Calculated properties

MgBeSi2P4 (I-4) by PBEsol → V/N 18.6 Å^3/atom
La2Au (Immm) by PBEsol → V/N 31.0 Å^3/atom
MgRhSi (P-62m) by HSE06 → density of states within about 0.2 eV of the Fermi energy 0.271 states/eV per atom
Al5Ge (Cmmm) by PBEsol (remark: without LO-TO splitting) → highest Γ-point phonon frequency 309 cm^-1
CuAgS4O10 (P-1) by HISS → calculated VBM–CBM gap 0.32 eV
InSH (P-6m2) by SG4 → calculated VBM–CBM gap 0.00 eV
1T-NbTe2, +2.25% uniaxial strain along [11-20], other dimensions held by optB86b-vdW → density of states within about 0.2 eV of the Fermi energy 0.697 states/eV per atom, average vF 4.180 10⁵ m/s, energy difference ΔE with respect to the unstrained lattice 4.133 meV per atom, axial stress under uniaxial loading (tensile positive) 2.313 GPa
PdAgO2 (R-3m) by HSE06 → V/N 13.5 Å^3/atom